| compound | symmetry | case | method | remark | result |
|---|---|---|---|---|---|
| triclinic Al6B2N2As5P | P1, no. 1 | - | r2SCAN meta-GGA | - | formation energy from the elements -0.40 eV atom⁻¹ |
| cubic Cu3Mo4YO12 | Im-3, no. 204 | - | EV93 | - | DOS within ~0.4 eV of EF 0.543 states/eV per atom |
| tetragonal Cu7Co | I4/mmm, no. 139 | neutral vacancy on the copper sublattice (V_Cu) (site 1 of 3), 32-atom host supercell | PBEsol+DMFT | - | largest long-lived d-shell local moment in the paramagnetic state 1.077 μ_B; highest instantaneous on-site magnetic moment of the d electrons 1.613 μ_B |
| rock-salt AmP | - | - | HSE06 hybrid DFT | - | DOS within ~0.2 eV of EF 0.752 states/eV per atom; DOS spin polarization near EF 96.95 %; max. atomic spin moment ms 5.953 μ_B |
| YNi4Sn6 | I-42m | (100) surface, 10.1 Å film | HSE06 hybrid DFT | doubtful: it includes the strain energy of another functional's geometry | surface energy per unit area 0.91 J m-2 |
| cubic Rh3Cr | Pm-3m, no. 221 | (311) surface, 6.8 Å slab | r2SCAN meta-GGA | doubtful: it includes the strain energy of another functional's geometry | surface energy per unit area 2.63 J m-2 |
| rhombohedral Ag2CaLi2As2 | R-3m, no. 166 | neutral arsenic-on-silver antisite (As_Ag), 28-atom host supercell | r2SCAN meta-GGA | - | DOS within ~0.4 eV of EF 0.082 states/eV per atom |
| monoclinic Fe3NbLi4O12 | P2, no. 3 | neutral vacancy on the iron sublattice (V_Fe) (site 3 of 3), 40-atom host supercell | DFT (PBEsol) | not the ground state | avg. 1NN radial relaxation around the defect (+ outward, − inward) 0.186 angstrom; largest displacement magnitude among host-lattice atoms 0.851 angstrom |